DFT results

K4Na4O2ICl3 (Amm2) by DFT-PBEsol (remark: doubtful: it relaxed to a cell whose proportions differ from the given one's by over 8%) -> hole mass (harmonic mean over directions) 1.497 m_e, energy of mixing from K2Na2OI2 and K2Na2OCl2 in the I4/mmm structure 9.659 meV/atom
Cs4SnGeI7Cl5 (P1) by r²SCAN+D3(BJ)-ATM (remark: doubtful) -> hole mass (harmonic mean over directions) 0.853 m_e
3R-MoSe2 by r²SCAN+D3(BJ) -> hole mass (harmonic mean over directions) 0.897 m_e [observed: MoSe2 (phase not stated): hole mass 0.67 m_e (monolayer, spin-resolved, lighter of two spin-split valence bands)]
WTeS (C2/m) by PBE+D3(BJ) -> hole mass (harmonic mean over directions) 1.042 m_e
Sc4InAlGa2N8 (P2/m, monoclinic) by DFT (r2SCAN) -> hole mass (harmonic mean over directions) 0.332 m_e
Na3Y3Se2S4 (P-1) by DFT-PBEsol -> hole mass (harmonic mean over directions) 0.517 m_e, shear modulus (Hill average) 29.69 GPa, Young's modulus (Hill average) 73.19 GPa, highest zone-centre vibration of the computed cell 262.3 cm⁻¹, energy of mixing from NaYS2 and NaYSe2 in the R-3m structure 4.717 meV/atom, Poisson's ratio (Hill average) 0.233
SeS2 (C2, monoclinic) by r²SCAN+D3(BJ) (remark: doubtful: it relaxed to a cell whose proportions differ from the given one's by over 8%) -> hole mass (harmonic mean over directions) 0.628 m_e, energy of mixing from Se and S in the P3221 structure 24.25 meV/atom
Mo2Se3Te, two-dimensional structure by DFT-PBEsol -> hole mass (harmonic mean over directions) 0.705 m_e
Cs3BiSbBr9 (P3m1, trigonal) by DFT-PBEsol -> hole mass (harmonic mean over directions) 1.052 m_e, shear modulus (Hill average) 6.22 GPa, Young's modulus (Hill average) 15.88 GPa, highest zone-centre vibration of the computed cell 201.4 cm⁻¹, energy of mixing from Cs3Bi2Br9 and Cs3Sb2Br9 in the P-3m1 structure -0.027 meV/atom, Poisson's ratio (Hill average) 0.277
TiPBr (P3m1, trigonal) by r²SCAN+D3(BJ)-ATM -> hole mass (harmonic mean over directions) 0.967 m_e
Cd8Zn4Se5S3Te4 (P1, triclinic) by DFT (r2SCAN) -> hole mass (harmonic mean over directions) 0.319 m_e, energy of mixing from Cd2ZnSe2Te and Cd2ZnS2Te in the Cm structure -2.447 meV/atom
InAl3As2Sb2 (Pmm2, orthorhombic) by DFT-PBE -> hole mass (harmonic mean over directions) 0.117 m_e, shear modulus (Hill average) 30.17 GPa, Young's modulus (Hill average) 76.06 GPa, Poisson's ratio (Hill average) 0.260, Vickers hardness (empirical estimate) 4.556 GPa, longitudinal speed of sound in a polycrystal 4.631 km/s
MoW2O9 (Cmmm, orthorhombic) by DFT-PBEsol (remark: doubtful: the gap is so narrow that the bands may be inverted) -> hole mass (harmonic mean over directions) 1.879 m_e
Bi3SbTe6 (Pm, monoclinic), two-dimensional structure, 1 layer by rev-vdW-DF2 (remark: doubtful) -> hole mass (harmonic mean over directions) 0.449 m_e
ZrNCl (R-3m, rhombohedral) by DFT (r2SCAN) -> hole mass (harmonic mean over directions) 0.962 m_e
La3AgGeS7 (P63, hexagonal) by SCAN -> hole mass (harmonic mean over directions) 1.113 m_e